When a neutral Ag vacancy in BaAg2F8 in I422 (33-atom cell) is calculated with PBE0-1/3, the calculated gap between the highest occupied and lowest unoccupied levels is 2.860 eV, the total spin magnetic moment of the cell is 3 μB and the maximum atom-resolved spin moment is 0.743 μB.

We ran TM on Ga substituting for Sn (site 3 of 3) in NbSn3S7Se in P3m1 (1 in 9) and found that its density of states within about 0.4 eV of the Fermi energy is 0.389 states/eV per atom.

When the (010) surface of CaLa2Ni4Ga2 in C2/m (8.3 Å film) is calculated with HSE06, the calculated band gap is 0.00 eV.

When ZrV2N4 in #63 is calculated with PBEsol, the density of states within about 0.4 eV of the Fermi energy is 0.545 states/eV per atom.

We ran HSE06 on a neutral gallium-on-phosphorus antisite (site 2 of 5) in In2Ga6P7As in #8 (relative to the pure elements, supercell of 32 atoms) (remark: doubtful: it includes the strain energy of another functional's geometry) and found that its E_f is 2.56 eV.

We ran r2SCAN on a neutral iron vacancy defect in Mg2FePd9 in #123 (supercell size: 48 atoms) and found that its density of states within about 0.4 eV of the Fermi energy is 0.808 states/eV per atom, its spin polarisation of the electronic states near the Fermi level is -19.98 %, its total spin magnetic moment of the cell is 16.29 μB and its maximum atom-resolved spin moment is 3.591 μB.

We ran r2SCANh on CaSnSe2 in P4/mmm (remark: doubtful) and found that its ΔE_mix vs. Fm-3m SnSe and Fm-3m CaSe is 2.575 meV atom⁻¹.

We ran HSE06 on a neutral zinc vacancy defect (next to 3 Se and 1 Te) in Zn4Se3Te in #38 (supercell size: 32 atoms) (remark: doubtful: a hybrid seldom loses a moment, so this one has probably kept a false state from its start) and found that its calculated widest gap in the density of states around E_F is 1.730 eV, its calculated gap between the highest occupied and lowest unoccupied levels is 0.000 eV, its total spin magnetic moment of the cell is 0.000 μB and its maximum atom-resolved spin moment is 0.086 μB.

When CoPt3 in #139 is calculated with r2SCAN, the formation energy is -0.10 eV per atom.

We ran r2SCAN on lead at the indium position in Zr6InAl in #123 (on 1 of 4 sublattice sites) and found that its unit-cell parameter a is 4.423 Å, its unit-cell edge length c is 8.865 Å, its mean distance between the dopant and its 12 nearest neighbours is 3.173 Å and its relative change in volume per atom is 0.327 %.

When the (11-20) surface of ScCuSe2 in P3m1 (15.5 Å film) is calculated with r2SCAN, the ionization potential is 4.94 eV.

We ran MACE-MPA-0 (machine-learned potential) on a neutral scandium-on-rhodium antisite in ScRhZn4 in #216 (relative to the pure elements, supercell of 24 atoms) and found that its E_f is 1.43 eV.

When In5As4Sb in Imm2 is calculated with PET-OMAD-S (machine-learned potential), the G_H is 23.45 GPa, the Hill Young's modulus E_H is 60.80 GPa, the ν_VRH is 0.296, the hardness (Vickers, empirical estimate) is 3.541 GPa, the longitudinal sound velocity v_l (polycrystalline) is 3.799 km s⁻¹ and the isotropic aggregate V_S is 2.043 km s⁻¹.

When Pt7Ag5(100) in #10 (slab thickness = 5.9 Å) is calculated with HSE06, the calculated band gap is 0.00 eV.

When Na5InO4(010) in #59 (slab thickness = 7.6 Å) is calculated with r2SCAN+D4, the calculated band gap is 1.78 eV.

When boron at the nitrogen position (next to 1 Hf and 5 Ti) in HfTi3N4 in #139 (on 1 of 16 sublattice sites) is calculated with PBEsol, the substitution energy is 2.57 eV.

When SrSc4Zn5(110) in #123 (slab thickness = 9.6 Å) is calculated with vdW-DF3-opt1, the work function φ is 3.62 eV.

When CaPb2Te3(010) in #71 (slab thickness = 16.0 Å) is calculated with r2SCAN, the electron affinity χ is 3.29 eV.

We ran HSE06 on Zr2IrCo in #123 (remark: not the ground state) and found that its density of states within about 0.4 eV of the Fermi energy is 0.396 states/eV per atom, its spin polarisation of the electronic states near the Fermi level is 44.48 % and its maximum atom-resolved spin moment is 1.899 μB.

When Si5Ge3Sn2 in Cm is calculated with PBEsol, the V/N is 23.3 Å³ per atom.

We ran HSE06 on Co2Rh3PtNi2 in #8 and found that its net magnetization is 1.25 μB per atom.

When Sc5Si3 in #193 is calculated with HSE06, the density of states within about 0.4 eV of the Fermi energy is 0.444 states/eV per atom.

When Ta3NbMo4 in #229 is calculated with HSE12+SOC, the calculated band gap is 0.00 eV.

When La2Si2O7 in P1 is calculated with HSEsol, the calculated widest gap in the density of states around E_F is 6.201 eV and the calculated gap between the highest occupied and lowest unoccupied levels is 6.201 eV.

We ran HSE06 on Lu4Co2Sn5 in #12 and found that its formation energy is -0.46 eV per atom.

When a neutral germanium vacancy defect (site 3 of 11) in Ge11Si in #6 (48-atom supercell, Si-rich conditions) is calculated with WC (remark: doubtful: it includes the strain energy of another functional's geometry), the E_f is 2.25 eV.

When a neutral hydrogen self-interstitial in Ba2NH in #160 (supercell size: 28 atoms) is calculated with HSE06 (remark: doubtful), the total spin magnetic moment of the cell is 0.250 μB and the maximum atom-resolved spin moment is 0.006 μB.

We ran PBEsol+DMFT on the (110) surface of NiAlP in F-43m (11.5 Å film) and found that its maximum dynamically screened moment of a d shell in the paramagnetic state is 0.023 μB, its largest instantaneous d-shell magnetic moment is 0.954 μB and its quasiparticle mass enhancement factor m*/m_b is 1.087.

We ran PBEsol on a neutral interstitial argon atom in ScRu2P2 in #139 (relative to the pure elements, supercell of 25 atoms) and found that its E_f is 8.55 eV.

When a neutral C interstitial in CaPt6B2 in P-31m (27-atom cell) is calculated with PBEsol, the density of states within about 0.4 eV of the Fermi energy is 0.265 states/eV per atom.

When Hf2Zr3C5 in #12 is calculated with PBEsol (remark: without LO-TO splitting), the ω_max(Γ) is 649 1/cm.

When SnS2 in R-3m is calculated with r2SCAN+rVV10, the calculated minimum direct energy gap is 1.978 eV. When SnS2 (CdI2 type (C6), P-3m1) is measured, the smallest direct gap is 2.88 eV (direct transition, optical absorption).